Simulation summary

Crystal & Symmetry & Case & Functional & Result \\
\hline
VW3C2N2 & P3m1 & - & hybrid DFT (HSE06) & atomic volume 9.8 Å³/atom \\
Mn$_6$Si & R$\bar{3}$m, rhombohedral & - & SevenNet-l3i5 (machine-learned potential) & formation energy from the elements -0.16 eV/atom \\
HfMo3Se2Te6 & P3m1 & -1.2% uniaxial strain along [0001] & rev-vdW-DF2 & atomic volume 25.0 Å³/atom \\
RuIr$_3$O$_8$ & Immm, orthorhombic & biaxially strained by -1% in the (100) plane & PET-MAD-S 1.6 (machine-learned potential) & atomic volume 10.4 Å³/atom \\